{"compound": "Ca6O8Sn", "space_group": "Fm-3m", "method": "hybrid DFT (HSE06)", "net spin moment [μB/atom]": 0.00}
{"compound": "GeP4SnZn2", "space_group": "I-4", "method": "hybrid DFT (HSE06)", "calculated direct band gap [eV]": 2.01}
{"compound": "AlCl2H", "space_group": "Immm", "method": "hybrid DFT (HSE06)", "calculated VBM–CBM gap [eV]": 5.47}
{"compound": "Al2GaZn", "space_group": "R-3m", "method": "r²SCAN+rVV10", "crystallographic density Dx [g/cm3]": 4.93, "signed distance to the hull of all other phases (positive above) [meV/atom]": 44, "crystal binding energy relative to isolated atoms [eV per atom]": 3.01, "DOS at EF [per eV per atom]": 0.36}
{"compound": "AlCo2Rh3S8", "space_group": "R3m", "method": "r²SCAN+rVV10", "formation enthalpy [eV per atom]": -0.69}
{"compound": "Be2GeP4Sn", "space_group": "I-42m", "method": "hybrid DFT (HSE06)", "calculated VBM–CBM gap [eV]": 1.13}
{"compound": "FeN (iron mononitride)", "space_group": "F-43m", "system": "double counting: fixed, bands: r2scan, kelvin: 600, wavelength: 5000", "method": "r²SCAN+DMFT at 600 K with no U on the anions and a fixed double counting, paramagnetic, from the conductivity under 0.5 eV", "remark": "as a metal, which may be false", "ħω_p (DMFT, σ(ω) integrated from 0 to 0.5 eV) [eV]": 4.61}
{"compound": "CsFr2H3", "space_group": "P-3m1", "method": "hybrid DFT (HSE06)", "calculated direct band gap [eV]": 2.94}
{"compound": "RuAl6Ge2", "space_group": "P-62m", "method": "DFT (r2SCAN)", "B0 [GPa]": 96}
{"compound": "Ba3Ge2La2S4", "space_group": "R-3m", "method": "r²SCAN+rVV10", "spectral bandwidth of optical hyperbolicity [eV]": 0.00, "chroma √(a*² + b*²)": 3, "CIE 1976 lightness (L*)": 55, "red–green coordinate a*": 3, "CIE b*": 1, "minimum ħω_p over polarizations [eV]": 2.27}
{"compound": "CuHg2AlTe4", "space_group": "Pmn21", "method": "perturbation theory (r²SCAN)", "high-frequency dielectric constant used as input to AMSET": 10.7}
{"compound": "KNaSb2Se4", "space_group": "P1", "method": "r²SCAN+rVV10", "crystallographic density Dx [g/cm3]": 4.25, "signed distance to the hull of all other phases (positive above) [meV/atom]": 36, "crystal binding energy relative to isolated atoms [eV per atom]": 3.05}
{"compound": "As2CaO8Zr", "space_group": "I-4m2", "method": "Boltzmann equation in the hybrid HSE06", "off-diagonal share of the lattice thermal conductivity at 300 K in an HSE06 BTE calculation [%]": 4.38, "anisotropy factor κ_lat(max)/κ_lat(min) at T = 300 K from the BTE with the HSE06 hybrid functional": 1.49, "smallest eigenvalue of κ_lat (HSE06, phonon BTE, T = 300 K) [W/mK]": 7.24, "avg. phonon linewidth/frequency (300 K, BTE, HSE06) [%]": 1.57, "orientation-averaged phonon thermal conductivity at 300 K calculated with the HSE06 hybrid functional [W/mK]": 8.42}
{"compound": "Ba2H2MgO2", "space_group": "I4/mmm", "system": "wavelength: 248, thickness: 2000, diameter: 50, bias: 3, gap: HSE06, bands: semilocal", "method": "HSE06, with r²SCAN's spin-orbit correction", "calculated photodiode band gap [eV]": 4.32}
{"compound": "Fe6Ge16Si3", "space_group": "R-3m", "method": "DFT (r2SCAN)", "remark": "the magnetic order is undecided", "net spin moment [μB/atom]": 0.51}
{"compound": "HoLiS2", "space_group": "Fd-3m", "method": "PBEsol, with the gap widened to HSE06's", "remark": "4f levels left out", "ion-clamped dielectric constant (Eg increased to the HSE06 value)": 5.3, "static permittivity εs (HSE06-corrected band gap)": 19.5}
{"compound": "(SF3)(BF4)", "space_group": "Cmc21", "method": "HSE06+D3", "net spin moment [μB/atom]": 0.00}
{"compound": "zinc-blende CuCl", "space_group": "F-43m", "system": "(110) surface", "method": "r²SCAN+rVV10", "γ_surf [J/m^2]": 0.19}
{"compound": "As4Ga2SnZn", "space_group": "I-4", "method": "r²SCAN+rVV10", "orientationally averaged coefficient of linear thermal expansion αL at 300 K from fully quasiharmonic r²SCAN calculations [10⁻⁶/K]": 6.5, "degree of cancellation of the positive thermal expansivity contribution by negative-γ phonon modes at T = 300 K (r2SCAN meta-GGA) [%]": 10}
{"compound": "CoPoTi", "space_group": "F-43m", "method": "DFT (r2SCAN)", "maximum on-site magnetic moment [μB]": 0.74, "magnetisation μ0M [T]": 0.00, "unsigned degree of spin polarisation at EF [%]": 0.00, "ferromagnetic stabilization energy relative to the lowest competing magnetic order [meV per magnetic atom]": -8.6}
{"compound": "AlF6Ga", "space_group": "C2/m", "system": "(100) surface plane", "method": "DFT (r2SCAN)", "γ_surf [J/m^2]": 0.81}
{"compound": "CsTaW6SbO24(NO2)", "space_group": "P1", "method": "r²SCAN+U", "net spin moment [μB/atom]": 0.00}
{"compound": "NaAgTa2N4", "space_group": "P-3m1", "method": "hybrid DFT (HSE06)", "formation enthalpy [eV per atom]": -0.74}
{"compound": "Nb2SiTe4", "space_group": "P-1", "method": "r²SCAN+rVV10", "r2SCAN-BTE κl ∥ a at 300 K [W/mK]": 18.58, "lattice thermal cond. κ_latt ∥ b (T = 300 K, r2SCAN, Boltzmann eq.) [W/mK]": 3.25, "c-axis lattice thermal conductivity at 300 K from the Boltzmann transport equation with r2SCAN [W/mK]": 17.56, "phonon mean free path at which the normalized cumulative κL reaches 0.5 (BTE with r2SCAN, T = 300 K) [nm]": 127.7, "isotropic average of the lattice thermal conductivity tensor at 300 K without isotopic disorder (phonon Boltzmann equation, r2SCAN meta-GGA) [W/mK]": 13.00, "proportion of heat-carrying phonon scattering due to four-phonon interactions in an r2SCAN BTE calculation at 300 K [%]": 2.3}